Computed values

compound & space group & functional & result \\
\hline
BiVO$_{3}$ & P2$_{1}$/c, monoclinic & r²SCAN+U & maximum integrated spin magnetization within an atomic sphere 1.54 Bohr magnetons; average spin splitting within 1 eV below the valence band maximum 0.044 eV; average spin splitting in the lowest 1 eV of unoccupied states 0.016 eV \\
Co$_{6}$Si$_{2}$B & P$\bar{6}$2m, hexagonal & r²SCAN & maximum integrated spin magnetization within an atomic sphere 1.47 Bohr magnetons \\
Sc$_{2}$ZnSn & P4/mmm, tetragonal & r²SCAN & maximum integrated spin magnetization within an atomic sphere 0.36 Bohr magnetons \\
CsMn2InBr6 & C2/c & r²SCAN+U+rVV10 & maximum integrated spin magnetization within an atomic sphere 4.39 Bohr magnetons; energy difference E$_{non}$-AM − E$_{AM}$ between the most stable non-altermagnetic and altermagnetic orders -0.4 meV per magnetic atom \\
Zr$_{3}$Co$_{2}$Pd & P4/mmm, tetragonal & r²SCAN & maximum integrated spin magnetization within an atomic sphere 1.57 Bohr magnetons \\
LaYFe$_{2}$Si$_{2}$ & P4mm, tetragonal & r²SCAN & maximum integrated spin magnetization within an atomic sphere 2.34 Bohr magnetons; energy difference E$_{non}$-AM − E$_{AM}$ between the most stable non-altermagnetic and altermagnetic orders -72 meV per magnetic atom \\
YMg$_{2}$Cr$_{3}$S$_{8}$ & R$\bar{3}$m, rhombohedral & r²SCAN & maximum integrated spin magnetization within an atomic sphere 2.80 Bohr magnetons \\
La$_{3}$Co$_{3}$Bi & P2$_{1}$/m, monoclinic & r²SCAN & maximum integrated spin magnetization within an atomic sphere 1.73 Bohr magnetons \\
Na$_{2}$FeO$_{3}$ & P$\bar{1}$, triclinic & r²SCAN+U & maximum integrated spin magnetization within an atomic sphere 3.28 Bohr magnetons \\
Sr3LaCo2O8 & Cm & r²SCAN+U & maximum integrated spin magnetization within an atomic sphere 2.84 Bohr magnetons \\
ZnCm2Po2O6(SO4)2 & P-1 & r²SCAN & maximum integrated spin magnetization within an atomic sphere 6.37 Bohr magnetons \\
Ra$_{2}$UAmO$_{6}$ & C2/m, monoclinic & r²SCAN+U & maximum integrated spin magnetization within an atomic sphere 5.31 Bohr magnetons; energy difference E$_{non}$-AM − E$_{AM}$ between the most stable non-altermagnetic and altermagnetic orders -9.7 meV per magnetic atom \\
FeV(PO4)2(OH)2 & P-1 & r²SCAN+U & maximum integrated spin magnetization within an atomic sphere 4.05 Bohr magnetons \\
SrCaMn2O6 & Cmmm & r²SCAN+U & maximum integrated spin magnetization within an atomic sphere 2.49 Bohr magnetons; energy difference E$_{non}$-AM − E$_{AM}$ between the most stable non-altermagnetic and altermagnetic orders -17 meV per magnetic atom \\
Cs₂USe₃ & C2/m, #12 & r²SCAN+rVV10 & maximum integrated spin magnetization within an atomic sphere 2.01 Bohr magnetons \\
GdZn$_{3}$As$_{3}$ & P6$_{3}$/mmc, hexagonal & r²SCAN & maximum integrated spin magnetization within an atomic sphere 7.00 Bohr magnetons; energy difference E$_{non}$-AM − E$_{AM}$ between the most stable non-altermagnetic and altermagnetic orders -1.7 meV per magnetic atom \\
Ba2SrF8 & C2/m & r²SCAN & maximum integrated spin magnetization within an atomic sphere 0.55 Bohr magnetons \\
CoC$_{2}$O$_{4}$·2H$_{2}$O & C2/c, monoclinic & r²SCAN+U+rVV10 & maximum integrated spin magnetization within an atomic sphere 2.64 Bohr magnetons \\
Mg$_{5}$CrS$_{6}$ & C2/m, monoclinic & r²SCAN & maximum integrated spin magnetization within an atomic sphere 3.44 Bohr magnetons \\
K$_{2}$FeTeO$_{6}$ & R$\bar{3}$m, rhombohedral & r²SCAN+U & maximum integrated spin magnetization within an atomic sphere 3.74 Bohr magnetons \\
Li$_{4}$CrNbW$_{2}$O$_{12}$ & P1, triclinic & r²SCAN+U & maximum integrated spin magnetization within an atomic sphere 2.39 Bohr magnetons \\
CuScTeO$_{6}$ & P4$_{2}$nm, tetragonal & r²SCAN & maximum integrated spin magnetization within an atomic sphere 1.03 Bohr magnetons; energy difference E$_{non}$-AM − E$_{AM}$ between the most stable non-altermagnetic and altermagnetic orders -46 meV per magnetic atom \\
TiV$_{6}$Al$_{2}$ & C2/m, monoclinic & r²SCAN & maximum integrated spin magnetization within an atomic sphere 1.61 Bohr magnetons \\
CsGdBeS$_{3}$ & Cmcm, orthorhombic & r²SCAN+rVV10 & maximum integrated spin magnetization within an atomic sphere 6.95 Bohr magnetons; energy difference E$_{non}$-AM − E$_{AM}$ between the most stable non-altermagnetic and altermagnetic orders -1.3 meV per magnetic atom \\